compound & symmetry & case & method & remark & result \\
\hline
CO adsorbed on TiN(111) with a full monolayer of O at the next N lattice sites and 1/3 ML H bonded to the O & - & non-dissociative adsorption, θ = 1.08 nm⁻² & r2SCAN+rVV10 & not checked against measurements; an idealized termination & adsorption energy (negative if bound) -0.27 eV \\
PH2* ⟶ PH* + H* at the Si-terminated (011) facet of PtSi (lattice constants b < a < c) & - & - & optB88-vdW//rev-vdW-DF2 & the same calculation in rev-vdW-DF2 missed its lab check; the barrier may be too low, as DFT didn't follow the whole path & activation barrier from the adsorbed reactant 0.89 eV \\
AlN(0001) with 75% of the surface Al atoms bearing NH2 and 25% bearing NH3 & - & reaction Ru(cymene)(chd) → Ru(cymene)* + chd (Ru(cymene)(chd) = (1,3-cyclohexadiene)(p-cymene)ruthenium), surface cell area 1.00 nm² & r2SCAN+rVV10 & this method missed its lab check on barriers; a lower path may exist; from a constrained structure, not a true saddle; the polar slab has an unscreened field & transition-state energy (relative to the separated reactants) 2.11 eV \\
fcc Ir Σ3(112)[1-10] symmetric tilt GB with Si solute & - & dopant on Ir site, 1.38 dopant atoms/nm² & r2SCAN + Landauer transport & this method missed its lab check on pure metals' clean boundaries; may not be converged & specific resistance added to the clean boundary's 0.068 fΩ m²; specific resistance 0.643 fΩ m²; mean electron reflection probability 56.2 %; Landauer conductance per area 0.8736 ×10¹⁵ S/m² \\
orthorhombic titanium disilicide & Fddd, orthorhombic & interstitial C atom (C(i)), ground-state configuration, C adjacent to 4 Si & r2SCAN meta-GGA & - & shortest C-Si distance 1.92 Å; distance of C from the nearest ideal Si site 1.63 Å \\
anion dissociation (HfOBr2⁻ → HfBr2 + O⁻, gas phase) & - & - & ωB97M-V//ωB97X-D3(BJ) & not checked against measurements; spin-contaminated & dissociation energy at 0 K 7.85 eV \\
gaseous VBr & - & name: vanadium monobromide & ωB97M-V without VV10//ωB97X-D3(BJ) & not checked against measurements & mean static electronic polarizability 12.6 Å³ \\
amorphous InGaZnO4 of low density (4.75 g/cm³) & - & O atom (bonded to 2 Ga and 1 Zn; 3.48 Å from the defect) at interstitial H (charge +1; as a hydroxyl; nearest metals Ga at 2.3 Å, Ga at 2.6 Å, In at 2.7 Å, Ga at 2.9 Å and Ga at 3.1 Å) & HSE06 on r2SCAN geometries & such values missed their lab check; a learned potential made the glass; includes a lasting rearrangement of the glass & quadrupole coupling C_Q of ¹⁷O 6.30 MHz \\
HfSiO4/Si(001) & - & O atom (bonded to 2 Si at 1.64 Å with an angle of 144°; 4.1 Å from the defect's centre; 0.1 Å into the Si from the interface) at a Si dangling bond (backed by three Si) (charge 0; spin moment 1 μB; 0.6 Å into the Si from the interface) in a stack & HSE06 ΔSCF & atoms' shifts narrowly missed their lab check; one small model of the interface; the mean of any spin-split line; includes this model's interface dipole & core-level O 1s binding-energy shift (relative to the mean line inside the amorphous HfSiO4 without the defect) -0.42 eV \\
a shorted capacitor of polar (Pca21) Hf0.5Zr0.5O2 (001) between Ta(001) electrodes & - & 8 cation planes thick, ordered alloy, bcc Ta strained to fit the film, abrupt single-domain model, polarization counted from cubic fluorite & LDA on r2SCAN+rVV10 geometries & not checked against measurements & out-of-plane electric field in the film (negative if it opposes the polarization) -1.7 MV/cm \\
gas-phase CO⁺ formation via e⁻ + RuI2(CO)3 → RuI2(CO)2 + CO⁺ + 2e⁻ & - & - & ωB97M-V//ωB97X-D3(BJ) & not checked against measurements & thermochemical threshold energy at 0 K 15.46 eV \\
gaseous InF2(SMe2) & - & name: (dimethyl sulfide)difluoroindium & ωB97M-V//ωB97X-D3(BJ) & not checked against measurements & adiabatic electron affinity 2.62 eV \\
SiH4 on W(110) bearing a (2×1) half layer of O at threefold sites & - & coverage 0.88 per nm², reacted: split into SiH3 (on W) and H (on W), 1 Si-H bond opened & r2SCAN+rVV10 & not checked against measurements; other products may be lower & reactive adsorption energy from the gas (negative if exothermic) -1.55 eV \\
gaseous Al(OH)2 & - & name: dihydroxoaluminium & CCSD(T)//ωB97X-D3(BJ) & not checked against measurements; a structure keeps a stray imaginary mode & adiabatic ionization energy 7.25 eV \\
formation of CuHClI from CuCl and HI by gas-phase oxidative addition & - & - & r2SCAN-D4//ωB97X-D3(BJ) & the same calculation in ωB97M-V missed its lab check on transition metals' reaction enthalpies; a species has a lower, rearranged form; a species is a high-lying triplet, not what would really form & reaction enthalpy at 298 K 47.2 kJ/mol \\
Ho-doped polar orthorhombic Hf0.5Zr0.5O2 (Pca2₁) with Ho on 6.25% of cation sites and charge-compensating vacancies on 1.56% of O sites & - & stress-free, one Hf15Zr15Ho2O63 SQS, monodomain, 1 = long axis, 3 = polarization direction with fluorite as the nonpolar reference & DFT-LDA & not checked against measurements & elastic constant C44 85 GPa; elastic constant C55 85 GPa; elastic constant C66 121 GPa \\
V_S–Cl_S vacancy–substitution complex, coplanar, in isolated monolayer 2H-MoS2 & - & - & r2SCAN+rVV10 & a lower bound, as the guest's own compounds aren't counted; not checked against measurements & formation energy when neutral (Mo-rich, with Cl from Cl2 gas) 0.64 eV; formation energy when neutral (S-rich, with Cl from Cl2 gas) 3.42 eV \\
pristine (010) facet of Pnma NiSi (smallest lattice constant b) & - & surface Si atom (bonded to Si and 3 Ni, and to 2 O of the adsorbate; 0.6 Å above the adsorbate-free surface's top heavy atom) beside reacted RuO4 (split into O3Ru (on Ni and Si) and O (on Si)), adsorbate coverage of 0.89 per nm² & PBEsol ΔSCF on r2SCAN+rVV10 geometries & its lab check passed, but had no case like this; the thin slab distorts; the surface is metastable, as it has a lower form; other products may be lower & core-level Si 2p3/2 binding energy (from the Fermi level, calibrated to one measured line) 100.83 eV; core-level Si 2p3/2 binding-energy shift (relative to the substrate's own line) 1.07 eV \\
fragmentation of adsorbed W(CO)2 into W(CO) and CO adspecies on Si-terminated t-WSi2(112) & - & - & r2SCAN+rVV10//rev-vdW-DF2 & this method puts whole depositions too far uphill & reaction energy (each species adsorbed separately) 1.50 eV \\
Mo(C6H6)2 adsorbed on amorphous SiO2 with 4.1 F per nm² & - & non-dissociative adsorption, θ = 0.69 nm⁻² & ωB97M-V//r2SCAN+rVV10 & not checked against measurements; one small patch, and a learned potential made the glass; the surface is metastable, as it has a lower form & adsorption energy (negative if bound) -0.71 eV \\
Pca2₁ ZrO2 with 6.25% Ge on the cation sites & - & biaxially strained (-1%) (111) film, single Zr30Ge2O64 SQS, coherent polarization reversal by exchange of the polar and nonpolar spacer layers & DFT-LDA & the same calculation in r2SCAN+rVV10 missed its lab check; real films switch at far lower fields & intrinsic coercive field from the path's steepest slope (forward) 7.4 MV/cm; intrinsic coercive field from the path's steepest slope (backward) 7.4 MV/cm \\
reaction MoH2(EtCp)2* → MoH2(cyclo[C(CH2CH2)CHCHCHCH])(EtCp)* + H* on Mo(110) & - & - & harmonic transition-state theory on r2SCAN+rVV10//rev-vdW-DF2 & the same calculation in rev-vdW-DF2 missed its lab check on barriers; it probably has a faster way to split & log10 of the forward rate constant in s⁻¹ (200 °C) 6.2; log10 of the forward rate constant in s⁻¹ (300 °C) 7.2; log10 of the forward rate constant in s⁻¹ (400 °C) 8.0; log10 of the backward rate constant in s⁻¹ (300 °C, per site at unit coverages) 2.1; log10 of the reaction probability per collision from the gas (300 °C) 0.0 \\
gas-phase reaction Al(hfac)Cl2 → AlCl2 + hfac & - & hfac: hexafluoroacetylacetonate & optB88-vdW//PBE0-D3(BJ) & not checked against measurements & reaction enthalpy at 298 K 548.7 kJ/mol \\
aqueous cleavage of the Si-N bond of Si(OH)3-N(SiH3)2 (a cluster model of silicon nitride) by HO2⁻ (keeping its O-O bond) & - & 3 added explicit waters, c(etchant) = 1 mol/L, along the associative path & ωB97M-V/SMD//B3LYP-D4 & this method missed its lab check; ωB97M-V's Si-N barriers are far below those from measured etch rates & Gibbs energy barrier at 25 °C (largest rise from the reactants or any minimum reached first) 69.1 kJ/mol; log10 of the Eyring rate per bond in s⁻¹ (25 °C, 1 mol/L of etchant) 0.7; log10 of the second-order Eyring rate constant per bond in L mol⁻¹ s⁻¹ (25 °C, dilute limit) 3.7 \\